KF₃ (R-3m, #166) by WC -> E_f -1.44 eV atom⁻¹
AlRh₂Ta (Fm-3m, #225) by BEEF-vdW -> cell volume per atom 15.3 Å³/atom
AlIn₂P₂Sb (Cm, #8) by mBJ -> reciprocal of the direction-averaged inverse hole effective mass 0.436 m0
alpha-VSr₂O₄, +3% biaxial strain in the (001) plane, other dimensions held by DFT-r2SCAN -> magnetic moment per atom 0.14 μ_B/atom
BiSbTe₃ (P2₁/m, #11) by DFT-r2SCAN -> a 7.567 Å, b 4.333 Å, unit-cell edge length c 11.45 Å, crystallographic density Dx 6.438 g cm⁻³, mean nearest-neighbour distance 3.023 Å, angle β between the conventional lattice vectors a and c 101.3 deg
BaSi2 (I41/amd) by DFT-PBEsol (remark: doubtful) -> intraband plasma frequency ωp (isotropic average) 2.948 eV, basal-plane Drude plasma energy ħω_p 3.150 eV, c-axis Drude plasma frequency 2.494 eV
InTlCs₂O₄ (P2/m, #10) by TASK (remark: doubtful) -> reciprocal of the direction-averaged inverse hole effective mass 1.201 m0
δ′-niobium mononitride, -1.6% uniaxial strain along [0001] by DFT-PBEsol -> lowest zone-centre optic mode frequency (negative when imaginary) 176.9 cm^-1, ρph(300 K) in the ab plane 14.31 micro-ohm cm, c-axis ρe-ph at 300 K 11.52 micro-ohm cm, electron-phonon coupling constant λ 0.195, electronic mean free path at T = 300 K 15.48 nm [experimental value: unstrained NbN (fcc, Fm-3m): resistivity = 78 μΩ cm; unstrained NbN (phase not stated): resistivity = 60 μΩ cm (300 K, prepared by powder nitridation), electron–phonon coupling constant = 0.95 (femtosecond pump-probe reflectivity)]
Lu2PdAg (P4/mmm), +1.5% uniaxial strain along [110], other dimensions held by DFT-PBEsol (remark: doubtful) -> mean density of states in a window of roughly ±0.2 eV centred on EF 0.565 states/eV per atom, mean Fermi velocity ⟨vF⟩ 6.590 10⁵ m/s
InPt₂Sc (Fm-3m, #225) by TPSS -> mean density of states in a window of roughly ±0.2 eV centred on EF 0.450 states/eV per atom, mean Fermi velocity ⟨vF⟩ 7.448 10⁵ m/s
Sc₂RbCl₇ (Cmmm, #65), +1.5% biaxial strain in the (001) plane by DFT-PBEsol -> εs 16.3
InZn₂AgS₄ (I-42m, #121) by PBEsol+D3(BJ) -> lowest zone-centre optic mode frequency (negative when imaginary) 50.81 cm^-1
Ga₃In₂SbAs₄ (R3m, #160) by DFT-PBEsol -> bulk elastic modulus 57 GPa
Zr₂SiSb₃ (P-4m2, #115) by MS2 -> cell volume per atom 21.6 Å³/atom
Au₂Ti (I4/mmm, #139), +1.2% biaxial strain in the (100) plane by PBEsol+DMFT -> theoretical bandgap 0.00 eV
hexagonal dilithium peroxide, -1% uniaxial strain along [11-20] by PET-OMAD-S+D3(BJ) (machine-learned potential) -> directionally averaged lattice thermal conductivity κL at 300 K 8.852 W/m-K, κph(300 K) perpendicular to the c axis 9.486 W/m-K, c-axis κ_lat at 300 K 7.585 W/m-K, mean phonon thermal conductivity κph at 300 K, excluding phonon-isotope scattering 8.955 W/m-K
W₃Ta₂Mo (Amm2, #38) by EAM (force field) -> cell volume per atom 16.4 Å³/atom
Ca3Ni2O5 (Immm) by PET-OMat-S (machine-learned potential) -> cell volume per atom 12.3 Å³/atom
ZnPd₄La (Cmmm, #65), -4.5% biaxial strain in the (100) plane by PET-OMat-S (machine-learned potential) -> elastic strain energy 48.68 meV atom⁻¹, average of the two in-plane principal stresses (tension taken as positive) -9.473 GPa
Tl2SnHg2Te4 (C2/m) by PET-OMAD-S (machine-learned potential) -> E_f -0.18 eV atom⁻¹
TaPtGa (F-43m) by DFT-PBEsol (remark: doubtful) -> mean electronic dielectric constant ε∞ 20.64, directionally averaged lattice thermal conductivity κL at 300 K 29.04 W/m-K, mean phonon thermal conductivity κph at 300 K, excluding phonon-isotope scattering 29.50 W/m-K, polarization-averaged long-wavelength refractive index 4.544
Sn₂CuSb (R-3m, #166), on the lattice of AuSn2Sb by DFT-r2SCAN -> mean density of states in a window of roughly ±0.2 eV centred on EF 0.492 states/eV per atom, mean Fermi velocity ⟨vF⟩ 8.941 10⁵ m/s, intraband plasma frequency ωp (isotropic average) 7.580 eV, c-axis Drude plasma frequency 8.344 eV, orientationally averaged ρλ figure of merit 9.754 10⁻¹⁶ Ω m², basal-plane ρλ 10.50 10⁻¹⁶ Ω m²
TlKS (P3m1, #156) by PBEsol+D3 -> cell volume per atom 30.7 Å³/atom
W₂BiAuO₈ (P-1, #2) by DFT-r2SCAN (remark: without LO-TO splitting) -> maximum zone-center phonon frequency (no LO-TO splitting) 910 cm^-1
Cd₂ZnSTe₂ (C222, #21) by DFT-PBEsol -> theoretical minimum direct band gap 0.347 eV
MoNbW₈ (P-1, #2), -4.5% biaxial strain in the (001) plane by DFT (LDA) -> mean density of states in a window of roughly ±0.2 eV centred on EF 0.459 states/eV per atom
Zn₂HgS₃ (C2, #5) by DFT-HSE06 -> theoretical bandgap 2.24 eV
ZnNiPtAg (I-4m2, #119) by DFT-PBEsol -> bulk elastic modulus 181 GPa
Fe₃N₂ (I4/mmm, #139), +0.75% uniaxial strain along [100] by BEEF-vdW (remark: not the ground state) -> mean density of states in a window of roughly ±0.4 eV centred on EF 1.096 states/eV per atom, largest local spin magnetic moment μ_spin 2.528 μB, elastic strain energy 0.227 meV atom⁻¹, uniaxial tensile stress (negative in compression) 1.449 GPa
WTiGeSi₃ (C2, #5) by PET-OMat-S (machine-learned potential) -> lowest zone-centre optic mode frequency (negative when imaginary) 138.7 cm^-1
AlInBSb₃ (Pmn2₁, #31) by DFT-PBEsol -> Hill-averaged shear modulus GH 32.09 GPa, Hill-averaged Young's modulus 80.94 GPa, Poisson's ratio (Voigt–Reuss–Hill average) 0.261, theoretical Vickers hardness (Hv, empirical model) 4.846 GPa, longitudinal sound speed in the polycrystalline material 4.274 km s⁻¹, transverse elastic wave velocity in the polycrystal 2.430 km s⁻¹
Al₅Ni (P-3m1, #164) by DFT-r2SCAN -> a 2.794 Å, unit-cell edge length c 13.04 Å, crystallographic density Dx 3.645 g cm⁻³, mean nearest-neighbour distance 2.627 Å